Computed values

r²SCAN+rVV10 run on Co/Ru(0001) (single adatom, 3% biaxial compression) finished: distance to the nearest Ru atom (at its lowest site) = 2.44 Å, height above the clean surface's outermost atom (at its lowest site) = 1.90 Å, Bader charge (at its lowest site) = 0.26 e, magnitude of its Hirshfeld spin moment (at its lowest site) = 2.13 μB, energy in the hcp hollow less that in the fcc hollow = -0.086 eV